{"compound": "reactant complex of the gas-phase ligand exchange AlF3 + Si(CH3)3(N(CH3)2) → Al(N(CH3)2)F2 + SiF(CH3)3", "system": "multiplicity = 1", "method": "ωB97X-D3(BJ)", "distance between the Al and F atoms whose bond is broken in the reaction [angstrom]": 1.67, "Al–F Mayer BO (bond cleaved in the reaction)": 1.01, "distance between the Si and N atoms whose bond is broken in the reaction [angstrom]": 1.83, "Si–N Mayer BO (bond cleaved in the reaction)": 0.81, "r(Al–N) for the bond made in the reaction [angstrom]": 1.97, "MBO of the Al–N bond that forms in the reaction": 0.61}
{"compound": "the reactant complex of the gas-phase ligand exchange IrH3F3 + AlH3 → IrH4F2 + AlH2F", "system": "quartet", "method": "ωB97X-D3(BJ)", "r(Al–F) for the bond made in the reaction [angstrom]": 1.80, "MBO of the Al–F bond that forms in the reaction": 0.66}